Computed values

[DFT (r2SCAN)] α-Nb2C (001) (space group Pnma, no. 62): E_surf = 3.21 J m-2
[r2SCAN+rVV10] LiSb4Te7 (space group P-3m1, no. 164): volumetric mass density = 6.18 g/cm^3, decomposition energy ΔE_d (compound minus competing phases) = 14 meV atom⁻¹, atomisation energy per atom = 2.77 eV atom⁻¹, electronic density of states at the Fermi level N(E_F) = 0.27 per eV per atom
[DFT (r2SCAN)] Ho5SiS5 (20-1) (space group C2/m, no. 12): E_surf = 0.71 J m-2
[isotropic Eliashberg theory in r2SCAN] intermetallic CsSrHg4 (space group P6/mmm, no. 191): superconducting T_c within the isotropic approximation to Eliashberg theory = 0.7 K
[r2SCAN+rVV10] magnesium zinc selenide (MgZn2Se3) (space group Cmc21, no. 36): pressure derivative of the average refractive index (dn/dP) = -0.74 10⁻³ per GPa, stress-optical constant C_max = 15.1 per TPa, maximum acousto-optic figure of merit M_2 for longitudinal waves = 1.81 10⁻¹⁵ s³/kg, maximum Brillouin figure of merit n⁷p²/(ρv) = 19.7 10⁻⁹ m² s/kg
[a fit to the RPA's screening (on r2SCAN's bands)] Rb2GeSe3 (space group C2/m, no. 12): screening parameter = 1.15 Å⁻¹
[r2SCAN+rVV10] cesium sodium sulfide (Cs3NaS2) (space group Ibam, no. 72): E_form = -1.25 eV atom⁻¹
[r2SCAN with the gap of HSE06, with independent particles] scandium iridium oxide (ScIrO4) (space group P21/c, no. 14): 248 nm k value of the film = 0.93, film refractive index at 248 nm = 2.01
[r2SCANh] Ba3Er4O9 (space group R32): high-frequency dielectric constant = 3.74, frequency of the softest optical mode at the Brillouin-zone center = 20 cm⁻¹, maximum zone-center phonon frequency with LO-TO splitting = 695 cm⁻¹
[DFT (r2SCAN)] intermetallic Fe5CoGa2 (space group P-4m2, no. 115): net magnetization = 1.77 μB per atom
[DFT (r2SCAN)] CdCr4Se8 (space group F-43m): net magnetization = 0.77 μB per atom
[r2SCAN+rVV10] HgGeSe (space group P21/m), (111) surface (remark: perhaps lowered by a distortion): E_surf = 0.38 J m-2
[hybrid DFT (HSE06)] Dy2TeS2 (space group Pnma): volumetric mass density = 7.01 g/cm^3, decomposition energy ΔE_d (compound minus competing phases) = 98 meV atom⁻¹
[DFT (r2SCAN)] zinc beryllium sulfide (Zn3BeS4) (space group R3m, no. 160): a-axis lattice thermal conductivity at 300 K (r2SCAN, phonon BTE) = 19.20 W/(m·K), b-axis lattice thermal conductivity at 300 K from the Boltzmann transport equation with r2SCAN = 19.20 W/(m·K), lattice thermal conductivity κ_L in the c direction at 300 K from the phonon BTE with the r2SCAN functional = 16.76 W/(m·K), phonon mean-free-path at a normalised accumulated thermal conductivity of 0.5 at 300 K (Peierls–Boltzmann equation, r²SCAN) = 156.9 nm, direction-averaged phonon thermal conductivity of the isotopically pure crystal at 300 K from the Boltzmann transport equation with r2SCAN = 19.67 W/(m·K), four-phonon contribution to the total scattering rate of heat-carrying phonons at 300 K (BTE, r2SCAN) = 11.1 %
[DFT (r2SCAN)] titanium molybdenum nitride (Ti5MoN6) (space group C2/m, no. 12): E_form = -1.68 eV atom⁻¹
[DFT (r2SCAN)] holmium zirconium oxide (Ho4Zr3O12) (space group P-1, no. 2): shear modulus μ = 83 GPa, tensile modulus = 216 GPa
[r2SCAN0] Ruddlesden–Popper Ba3Zr2O7: static relative permittivity = 32.2
[r2SCAN+rVV10] intermetallic Ba2ZnIn7 (space group P-4m2, no. 115): E_p,mid/E_p,max of the three principal plasma energies = 1, planar-surface α_s = 39 %, luminous transmittance in daylight (10 nm film) = 17 %, Q_LSP (−ε′/ε″) at 633 nm = 0.03, 633 nm reflectivity = 58 %, polarization-dependent reflectance difference (633 nm) = 0 points
[the bands' velocities (r2SCAN, with PBEsol's spin-orbit correction)] Sc3Te2S2 (space group R-3m, no. 166), spin-orbit: if heavy: plasma frequency (r2SCAN, with any SOC correction) = 2.48 eV
[DFT (r2SCAN)] CuSbAs2 (space group Pmn21): calculated bandgap = 0.00 eV
[DFT (r2SCAN)] intermetallic Zr6MnZn5 (110) (space group Immm, no. 71), no spin: work function = 3.78 eV
[Boltzmann equation in r2SCAN] La3Sc5O12 (space group Ia-3d): fraction of the phonon thermal conductivity carried by interband tunneling at 300 K (r2SCAN BTE) = 23.15 %, lattice thermal conductivity anisotropy ratio κ_max/κ_min at 300 K (BTE, r2SCAN) = 1.00, minimum over directions of the lattice thermal conductivity κ_l at 300 K from r2SCAN Boltzmann transport = 3.78 W/(m·K), average frequency-normalised phonon linewidth at 300 K (Boltzmann transport, r2SCAN) = 2.40 %, directionally averaged lattice contribution to the thermal conductivity at 300 K (DFT, r2SCAN) = 3.78 W/(m·K)
[r2SCAN+U] ZnMnGeO4 (space group Pnma, no. 62): volumetric mass density = 5.19 g/cm^3, decomposition energy ΔE_d (compound minus competing phases) = 23 meV atom⁻¹
[DFT (r2SCAN)] La2SnO5 (space group Pnma), (012) surface: E_surf = 1.01 J m-2